{"compound": "fluorinated monoclinic HfO2(-111) with a surface F density of 18.3 × 10¹⁴ cm⁻²", "system": "surface F atom (bonded to Hf, and to B of the adsorbate; 0.5 Å below the adsorbate-free surface's top heavy atom) beside intact adsorbed BF3, θ = 0.76 nm⁻²", "method": "HSE06 ΔSCF on r2SCAN+rVV10 geometries", "remark": "its lab check passed, but had no case like this; the surface is metastable, as it has a lower form; a bond of the surface opens", "F 1s binding energy (referenced to the vacuum level of the adsorbate-free surface, calibrated to one measured line) [eV]": 693.27}
{"compound": "Si(100)-(2×1), with one F on each dimer atom", "system": "F atom (in F4S, which has no bond to the surface; bonded to S; F-S 1.75 Å; one of 2 alike) of reacted SF6 (split into F4S (with no bond to the surface) and 2 × F (on Si)), coverage 0.85 per nm²", "method": "PBEsol ΔSCF on r2SCAN+rVV10 geometries", "remark": "its lab check passed, but had no case like this; other products may be lower", "F 1s binding energy (referenced to the vacuum level of the adsorbate-free surface, calibrated to one measured line) [eV]": 691.03}
{"compound": "clean (10-10) surface of AlN", "system": "F atom (bonded to C; F-C 1.30 Å; one of 2 alike) of intact adsorbed hexafluorobutadiene, θ = 1.08 nm⁻²", "method": "PBEsol ΔSCF on r2SCAN+rVV10 geometries", "remark": "its lab check passed, but had no case like this; at best metastable, as a reacted form is lower", "F 1s binding energy (referenced to the vacuum level of the adsorbate-free surface, calibrated to one measured line) [eV]": 693.50}
{"compound": "clean p(2×2)-reconstructed Si0.5Ge0.5(100) surface with asymmetric dimers", "system": "F atom (in F5W; bonded to W, and to Si of the surface) of reacted WF6 (split into F5W (on Ge and Si) and F (on Si)), θ = 0.82 nm⁻²", "method": "PBEsol ΔSCF on r2SCAN+rVV10 geometries", "remark": "its lab check passed, but had no case like this; one random arrangement of the alloy; other products may be lower; less sure, as electrons probably drifted into a level that the hole pulls down", "F 1s binding energy (referenced to the vacuum level of the adsorbate-free surface, calibrated to one measured line) [eV]": 690.95}